DFT results

We ran DFT-PBEsol on orthorhombic CoW₂ (Fmmm, #69) and found that its volumetric mass density is 17.20 g/cc, its avg. NN distance rNN is 2.536 Å, its unit cell dimension a is 3.532 Å, its cell length b is 3.955 Å, its unit-cell edge length c is 11.80 Å and its average nearest-neighbor distance at the 8-coordinate W site is 2.632 Å.
We ran DFT-PBE on trigonal Cu₅MgO₆ (P3m1, #156) and found that its net magnetic moment μ is 0.1 μ_B/atom.
We ran WC on ZrNb4C2N3 (R3m) (remark: doubtful: it includes the strain energy of another functional's geometry) and found that its heat of formation is -1.1 eV per atom.
When trigonal Al₄TeSe₂S (P3m1, #156) is calculated with PBE+D3(BJ), the unit cell dimension a is 3.769 Å, the unit-cell edge length c is 16.33 Å, the volumetric mass density is 3.517 g/cc and the avg. NN distance rNN is 2.471 Å.
When PbSrSn2O6 (P-6m2) (at 6 GPa) is calculated with HSE06@PBE, the computed band gap is 4.2 eV.
When tetragonal Ga₃AsSb₂ (I-4m2, #119) is calculated with DFT (LDA), the bulk modulus is 60 GPa.
When LiNbO3 (R3m) is calculated with GW (G0W0@PBE) (remark: doubtful: differences from other cells or methods may come from unequal k-meshes, smearings or other settings), the computed band gap is 4.4 eV. Measurements on LiNbO3 (R3c) find a band gap of 4.0 eV (approximate value).
When ideal beta-cristobalite GeO₂ (under biaxial strain of -2% in the (110) plane) is calculated with DFT-PBEsol, the average in-plane normal stress (+ tensile, − compressive) is -3.341 GPa.
We ran MACE-MPA-0 (machine-learned potential) on VHfZrNbO8 (I-4) (at 3 GPa) and found that its V/N is 11 A^3/atom.
When hexagonal MoWC₂ (P6₃/mmc, #194) (under biaxial strain of -0.75% in the (0001) plane) is calculated with DFT-PBE, the computed band gap is 0.0 eV. Experiment gives unstrained MoWC2 (hexagonal, P-6m2) a band gap of 0 eV (a metal, no gap).
We ran PBE+D3(BJ) on rhombohedral InSbSeTe₂ (R3m, #160) (uniaxial [1-100] strain of +1.5%) and found that its V/N is 29 A^3/atom.
We ran GFN1-xTB (tight binding) on orthorhombic AlB₃N₄ (Imm2, #44) (under an applied pressure of 1.5 GPa) (remark: doubtful) and found that its mh* (harmonic average over directions) is 1.327 mₑ.
We ran PET-OMAD-S (machine-learned potential) on hexagonal Al₃Hf₂C₄ (P6₃/mmc, #194) and found that its V/N is 12 A^3/atom.
We ran DFT-PBE on orthorhombic Co₂Pt₄Ge₃ (Amm2, #38) (under biaxial strain of -0.5% in the (001) plane) and found that its distance from Ge to its farthest first-shell neighbor is 2.847 Å and its out-of-plane strain ε⊥ for the (001) orientation is 0.737 %.
When rhombohedral BiInAu₄ (R3, #146) (uniaxial [0001] strain of +1.5%) is calculated with DFT (LDA), the lowest zone-center optical phonon frequency (negative if imaginary) is -27.48 cm⁻¹.
When monoclinic MoW₇ (C2/m, #12) (uniaxial [010] strain of +1.6%) is calculated with SevenNet-l3i5 (machine-learned potential), the strain energy is 2.982 meV per atom and the tension-positive uniaxial stress is 3.682 GPa.
When rhombohedral Pb₂NaCsF₆ (R3, #146) is calculated with DFT-PBE, the conduction-band effective mass is 0.74 mₑ.
When rhombohedral AlGaNSb (R3m, #160) is calculated with r2SCAN+rVV10, the N(E) within ~0.2 eV of EF is 0.198 states/eV per atom and the ⟨vF⟩ is 10.96 10⁵ m/s.
When tetragonal Al₃CuPd₃Pt (P4mm, #99) (under biaxial strain of -3.6% in the (100) plane) is calculated with DFT-r2SCAN, the N(E) within ~0.2 eV of EF is 0.376 states/eV per atom and the average in-plane normal stress (+ tensile, − compressive) is -1.670 GPa.
When Hf3Nb4 (Fmm2) is calculated with DFT-PBE, the distance from Nb to its farthest first-shell neighbor is 3.474 Å.
When orthorhombic TiSi (Cmmm, #65) (under biaxial strain of -0.5% in the (010) plane) is calculated with DFT-PBEsol (remark: without LO-TO splitting), the top zone-centre optical mode is 370 cm⁻¹.
When trigonal GdLuO₃ (P3m1, #156) is calculated with DFT-r2SCAN, the conduction-band effective mass is 2.24 mₑ.
When tetragonal Pb₂MgSr₂O₇ (P-42₁m, #113) is calculated with PBE+D3(BJ) (remark: doubtful: it includes the strain energy of another functional's geometry), the heat of formation is -1.8 eV per atom.
We ran DFT (LDA) on FePtPd3Ni3 (P-4m2) and found that its N(E) within ~0.2 eV of EF is 1.320 states/eV per atom, its spin polarization near the Fermi level is -66.30 % and its maximum local spin moment is 3.174 Bohr magnetons.